Computed values

When an ordered monolayer of the alkyne C10H18 (R-C≡CH → RCC* + ½ H2, R = octyl) on bare (111)-oriented aluminum surface (coverage 4.15 molecules nm⁻², 2 per surface cell) is calculated with r2SCAN+rVV10 on rev-vdW-DF2 geometries (remark: this kind of calculation missed its lab check; such changes were mostly too negative; a thicker slab binds a little more weakly), the work function difference (coated minus uncoated) is -1.33 eV.
When an ordered monolayer of the sulfonic acid C4H10O3S (R-SO3H → RSO3* + H*, R = butyl, H* on a surface anion) on pristine (110) surface of rutile TiO2 (coverage 2.61 molecules nm⁻², 1 per surface cell) is calculated with optB88-vdW on rev-vdW-DF2 geometries (remark: this kind of calculation missed its lab check; sensitive to the slab's thickness; such changes were mostly too negative), the surface-dipole contribution to the work function change on coating (vacuum-level step, no band bending) is -1.39 eV.
We ran BEEF-vdW on rev-vdW-DF2 geometries on an ordered monolayer of the thiol C18H38S (R-SH → RS* + ½ H2, R = octadecyl) on bare (110)-oriented niobium surface (coverage 3.72 molecules nm⁻², 2 per surface cell) (remark: this kind of calculation missed its lab check; such changes were mostly too negative) and found that its work function difference (coated minus uncoated) is -1.78 eV.
We ran rev-vdW-DF2 on an ordered monolayer of the sulfonic acid C18H38O3S (R-SO3H → RSO3* + ½ H2, R = octadecyl) on bare NiAl(110) (4.33 molecules per nm², 1 per cell) (remark: this kind of calculation missed its lab check; such changes were mostly too negative) and found that its work function difference (coated minus uncoated) is -1.41 eV.
When an ordered monolayer of the carboxylic acid C12H25NO2 (R-COOH → RCOO* + H*, R = 11-aminoundecyl, H* on a surface anion) on bare (001)-oriented monoclinic HfO2 surface (coverage 3.79 molecules nm⁻², 1 per surface cell) is calculated with rev-vdW-DF2 (remark: this kind of calculation missed its lab check; such changes were mostly too negative; the surface may rebuild to a lower form; includes a rearrangement of the surface), the surface-dipole contribution to the work function change on coating (vacuum-level step, no band bending) is -2.79 eV.
When an ordered monolayer of the carboxylic acid C13H26O2 (R-COOH → RCOO* + H*, R = dodecyl, H* on a surface anion) on clean β-Ga2O3 (010) surface (coverage 2.91 molecules nm⁻², 2 per surface cell) is calculated with r2SCAN+rVV10 on rev-vdW-DF2 geometries (remark: this kind of calculation missed its lab check; such changes were mostly too negative), the surface-dipole contribution to the work function change on coating (vacuum-level step, no band bending) is -1.51 eV.
We ran BEEF-vdW on rev-vdW-DF2 geometries on an ordered monolayer of the phosphonic acid C18H39O3P (R-PO(OH)2 → RPO3H* + H*, R = octadecyl, H* on a surface anion) on bare tetragonal SrTiO3(001), SrO-ended (3.3 molecules per nm², 1 per cell) (remark: this kind of calculation missed its lab check; such changes were mostly too negative; protons moved, so the layer isn't quite the equation's product; includes a rearrangement of the surface) and found that its surface-dipole contribution to the work function change on coating (vacuum-level step, no band bending) is 1.69 eV.
When an ordered monolayer of the amine C18H39N (R-NH2 → RNH2*, R = octadecyl) on bare wurtzite ZnO(10-10) (2.98 molecules per nm², 1 per cell) is calculated with optB88-vdW on rev-vdW-DF2 geometries (remark: this kind of calculation missed its lab check; such changes were mostly too negative), the surface-dipole contribution to the work function change on coating (vacuum-level step, no band bending) is -2.05 eV.
When an ordered monolayer of the thiol C12H26S (R-SH → RS* + ½ H2, R = dodecyl) on bare (100) surface of TiC (coverage 5.36 molecules nm⁻², 1 per surface cell) is calculated with optB88-vdW on rev-vdW-DF2 geometries (remark: this kind of calculation missed its lab check; such changes were mostly too negative; noisy by about 0.05 eV), the work function difference (coated minus uncoated) is -2.09 eV.
When an ordered monolayer of the amine C8H19N (R-NH2 → RNH2*, R = octyl) on bare rutile GeO2(110) (3.74 molecules per nm², 2 per cell) is calculated with r2SCAN+rVV10 on rev-vdW-DF2 geometries (remark: this kind of calculation missed its lab check; sensitive to the slab's thickness; such changes were mostly too negative), the surface-dipole contribution to the work function change on coating (vacuum-level step, no band bending) is -3.31 eV.
When an ordered monolayer of the thiol C7H8S (R-SH → RS* + H*, R = benzyl, H* on a surface anion) on clean α-Al2O3(0001) surface (coverage 5.11 molecules nm⁻², 2 per surface cell) is calculated with rev-vdW-DF2 (remark: this kind of calculation missed its lab check; such changes were mostly too negative), the surface-dipole contribution to the work function change on coating (vacuum-level step, no band bending) is 0.93 eV.
When an ordered monolayer of the carboxylic acid C12H25NO2 (R-COOH → RCOO* + ½ H2, R = 11-aminoundecyl) on bare Cu(100) (3.94 molecules per nm², 1 per cell) is calculated with optB88-vdW on rev-vdW-DF2 geometries (remark: this kind of calculation missed its lab check; such changes were mostly too negative; noisy by about 0.05 eV), the work function difference (coated minus uncoated) is -0.52 eV.
When an ordered monolayer of the thiol C10H5F17S (R-SH → RS* + H*, R = 1H,1H,2H,2H-perfluorodecyl, H* on a surface anion) on bare rutile SnO2(110) (2.33 molecules per nm², 1 per cell) is calculated with optB88-vdW on rev-vdW-DF2 geometries (remark: this kind of calculation missed its lab check; sensitive to the slab's thickness; such changes were mostly too negative), the surface-dipole contribution to the work function change on coating (vacuum-level step, no band bending) is -0.05 eV.
We ran rev-vdW-DF2 on an ordered monolayer of the thiol C12H23F3S (R-SH → RS* + H*, R = 12,12,12-trifluorododecyl, H* on a surface anion) on bare (-111)-oriented monoclinic ZrO2 surface (coverage 4.51 molecules nm⁻², 2 per surface cell) (remark: this kind of calculation missed its lab check; such changes were mostly too negative; protons moved, so the layer isn't quite the equation's product) and found that its surface-dipole contribution to the work function change on coating (vacuum-level step, no band bending) is 0.86 eV.
When an ordered monolayer of the carboxylic acid C13H26O2 (R-COOH → RCOO* + ½ H2, R = dodecyl) on bare CoSi2(111), ending in a Si-Co-Si trilayer (3.28 molecules per nm², 2 per cell) is calculated with rev-vdW-DF2 (remark: this kind of calculation missed its lab check; such changes were mostly too negative), the work function difference (coated minus uncoated) is -2.26 eV.
When an ordered monolayer of the phosphonic acid C6H2F5O3P (R-PO(OH)2 → RPO3H* + ½ H2, R = pentafluorophenyl) on bare (110)-oriented molybdenum surface (coverage 3.58 molecules nm⁻², 2 per surface cell) is calculated with BEEF-vdW on rev-vdW-DF2 geometries (remark: this kind of calculation missed its lab check; such changes were mostly too negative), the work function difference (coated minus uncoated) is -0.61 eV.
When an ordered monolayer of the alkyne C8H6 (R-C≡CH → RCC* + ½ H2, R = phenyl) on bare (110)-oriented tantalum surface (coverage 4.35 molecules nm⁻², 2 per surface cell) is calculated with optB88-vdW on rev-vdW-DF2 geometries (remark: this kind of calculation missed its lab check; such changes were mostly too negative; noisy by about 0.05 eV), the work function difference (coated minus uncoated) is -0.75 eV.
We ran r2SCAN+rVV10 on rev-vdW-DF2 geometries on an ordered monolayer of the carboxylic acid C8H8O2 (R-COOH → RCOO* + ½ H2, R = benzyl) on bare (0001)-oriented cobalt surface (coverage 4.76 molecules nm⁻², 2 per surface cell) (remark: this kind of calculation missed its lab check; such changes were mostly too negative) and found that its work function difference (coated minus uncoated) is -1.40 eV.
When an ordered monolayer of the amine C12H27N (R-NH2 → RNH2*, R = dodecyl) on bare (0001)-oriented titanium surface (coverage 3.85 molecules nm⁻², 2 per surface cell) is calculated with optB88-vdW on rev-vdW-DF2 geometries (remark: this kind of calculation missed its lab check; r2SCAN+rVV10's magnetism here may be an artefact; such changes were mostly too negative; noisy by about 0.05 eV; without spin, though the layer may be magnetic), the work function difference (coated minus uncoated) is -2.42 eV.
When an ordered monolayer of the phosphonic acid C18H39O3P (R-PO(OH)2 → RPO3* + H2, R = octadecyl) on bare Pt(111) (5 molecules per nm², 1 per cell) is calculated with BEEF-vdW on rev-vdW-DF2 geometries (remark: this kind of calculation missed its lab check; such changes were mostly too negative), the work function difference (coated minus uncoated) is -1.53 eV.
We ran BEEF-vdW on rev-vdW-DF2 geometries on an ordered monolayer of the phosphonic acid C10H6F17O3P (R-PO(OH)2 → RPO3H* + H*, R = 1H,1H,2H,2H-perfluorodecyl, H* on a surface anion) on bare GaN(10-10) (2.43 molecules per nm², 2 per cell) (remark: this kind of calculation missed its lab check; such changes were mostly too negative; protons moved, so the layer isn't quite the equation's product) and found that its surface-dipole contribution to the work function change on coating (vacuum-level step, no band bending) is 1.43 eV.
When an ordered monolayer of the alkyne C20H38 (C-H* + R-C≡CH → C-CH=CHR*, R = octadecyl) on diamond(111) fully terminated by H, one H per top-layer C atom (coverage 3.65 molecules nm⁻², 1 per surface cell) is calculated with rev-vdW-DF2 (remark: this kind of calculation missed its lab check; such changes were mostly too negative), the surface-dipole contribution to the work function change on coating (vacuum-level step, no band bending) is -0.48 eV.
We ran rev-vdW-DF2 on an ordered monolayer of the carboxylic acid C5H10O2 (R-COOH → RCOO* + ½ H2, R = butyl) on bare (111)-oriented rhodium surface (coverage 4.6 molecules nm⁻², 2 per surface cell) (remark: this kind of calculation missed its lab check; such changes were mostly too negative) and found that its work function difference (coated minus uncoated) is -1.66 eV.
We ran r2SCAN+rVV10 on rev-vdW-DF2 geometries on an ordered monolayer of the carboxylic acid C13H26O2 (R-COOH → RCOO* + ½ H2, R = dodecyl) on bare (110) surface of RuAl (coverage 5.32 molecules nm⁻², 2 per surface cell) (remark: this kind of calculation missed its lab check; r2SCAN+rVV10's magnetism here may be an artefact; such changes were mostly too negative) and found that its work function difference (coated minus uncoated) is -1.44 eV.
When an ordered monolayer of the phosphonic acid C6H6F9O3P (R-PO(OH)2 → RPO3H* + ½ H2, R = 1H,1H,2H,2H-perfluorohexyl) on bare (111)-oriented gold surface (coverage 3.43 molecules nm⁻², 1 per surface cell) is calculated with r2SCAN+rVV10 on rev-vdW-DF2 geometries (remark: this kind of calculation missed its lab check; such changes were mostly too negative; without the herringbone reconstruction), the work function difference (coated minus uncoated) is 0.92 eV.
When an ordered monolayer of the alcohol C4H10O (R-OH → RO* + H*, R = butyl, H* on a surface anion) on bare (100) surface of MgO (coverage 3.25 molecules nm⁻², 2 per surface cell) is calculated with r2SCAN+rVV10 on rev-vdW-DF2 geometries (remark: this kind of calculation missed its lab check; such changes were mostly too negative; protons moved, so the layer isn't quite the equation's product), the surface-dipole contribution to the work function change on coating (vacuum-level step, no band bending) is 0.00 eV.
When an ordered monolayer of the thiol C10H5F17S (R-SH → RS* + ½ H2, R = 1H,1H,2H,2H-perfluorodecyl) on uncoated W2N(001) in the tetragonal β-Mo2N structure type (coverage 2.73 molecules nm⁻², 1 per surface cell) is calculated with optB88-vdW on rev-vdW-DF2 geometries (remark: this kind of calculation missed its lab check; such changes were mostly too negative; noisy by about 0.05 eV), the work function difference (coated minus uncoated) is 0.69 eV.
We ran optB88-vdW on rev-vdW-DF2 geometries on an ordered monolayer of the phosphonic acid C11H26NO3P (R-PO(OH)2 → RPO3H* + ½ H2, R = 11-aminoundecyl) on bare (111)-oriented silver surface (coverage 3.47 molecules nm⁻², 1 per surface cell) (remark: this kind of calculation missed its lab check; such changes were mostly too negative; noisy by about 0.05 eV) and found that its work function difference (coated minus uncoated) is -1.16 eV.
When an ordered monolayer of the carboxylic acid C19H38O2 (R-COOH → RCOO* + ½ H2, R = octadecyl) on bare θ-TaN(0001), ending in Ta (coverage 5.38 molecules nm⁻², 2 per surface cell) is calculated with rev-vdW-DF2 (remark: this kind of calculation missed its lab check; such changes were mostly too negative; a carboxylate has bent over, and binds through its carbon too), the work function difference (coated minus uncoated) is -1.70 eV.
We ran r2SCAN+rVV10 on rev-vdW-DF2 geometries on an ordered monolayer of the thiol C7H8S (R-SH → RS* + ½ H2, R = benzyl) on bare (100) surface of TiN (coverage 3.2 molecules nm⁻², 2 per surface cell) (remark: this kind of calculation missed its lab check; such changes were mostly too negative) and found that its work function difference (coated minus uncoated) is 1.14 eV.